Simulation summary

| Compound | System | Theory | Remark | Ionisation energy [eV] |
|---|---|---|---|---|
| InGaS2 | sheet | DFT (LDA) | doubtful | 6.35 |
| HfSe2 | nanosheet | DFT (PBEsol) | - | 5.46 |
| PdPtSe2S2 | nanosheet | HSE06@PBE | doubtful | 6.39 |
| Ga3As3H2 | nanosheet, on the lattice of Ga3P3H2 | HSE06@PBE | doubtful | 3.56 |
| MoTiWS6 | nanosheet, +0.5% uniaxial strain in its plane, at right angles to a shortest lattice vector | PW91 | - | 6.20 |
| Zr2SnPtSe8 | sheet, -0.8% uniaxial strain along a shortest lattice vector | DFT (LDA) | - | 5.56 |
| WMoTe4 | sheet | HSE06@PBE | - | 4.88 |
| PbSnSSe | nanosheet, +0.75% biaxial strain in its plane | DFT (r2SCAN) | doubtful | 3.67 |
| SnSSe | nanosheet | RPBE | doubtful | 6.39 |
| GeP | nanosheet | PBE0@PBE | - | 6.34 |
| ordered Sc2Se0.5S2.5 | nanosheet | r²SCAN+D3(BJ) | doubtful | 6.83 |
| ordered W0.75Mo0.25S2 | nanosheet | DFT (PBEsol) | - | 5.77 |
| W2SSe3 | sheet | PW91 | doubtful | 5.11 |
| BiSbTe3 | nanosheet | RPBE | doubtful | 5.16 |
| CrOBr | nanosheet, on the lattice of CrOCl | DFT (r2SCAN) | - | 5.96 |
| SnTiHf2S8 | nanosheet | DFT (LDA) | - | 6.44 |
| In4TeSeS2 | sheet | HSE06@PBE | doubtful | 6.06 |
| ordered InTe0.5Se0.5 | nanosheet, +2% uniaxial strain in its plane, at right angles to a shortest lattice vector, other dimensions held | DFT (PBEsol) | doubtful | 5.37 |
| GeAs2STe3 | sheet | DFT (PBE) | doubtful | 4.77 |
| Sn3S4Se2 | nanosheet, +0.5% biaxial strain in its plane | DFT (PBEsol) | doubtful | 6.17 |
| As2Te3 | nanosheet, +1.2% biaxial strain in its plane | DFT (PBE) | - | 4.89 |
| WCu2S4 | nanosheet, +1% biaxial strain in its plane | hybrid DFT (HSE06) | - | 6.44 |
| ordered Hf0.4Zr0.2Ti0.4S2 | nanosheet | DFT (PBEsol) | - | 6.08 |
| WS2 | nanosheet | optB86b-vdW | - | 5.86 |
| Al3TeSeS | nanosheet | revPBE | - | 5.56 |
| GeSe2 | nanosheet, on the lattice of GeS2 | PBE+SOC | - | 4.37 |
| Sb2SeTe2 | nanosheet | hybrid DFT (HSE06) | doubtful | 5.61 |
| SnGeSe4 | sheet | SCAN | - | 5.97 |
| ScFeCl6 | sheet, +2% biaxial strain in its plane | DFT (PBEsol) | - | 7.33 |
| BiSbSeTe2 | nanosheet | revTPSS | doubtful | 5.30 |
| Mg2CaI6 | nanosheet | PBEsol+D3 | - | 6.49 |
| ReVS4 | nanosheet | BLYP | - | 5.38 |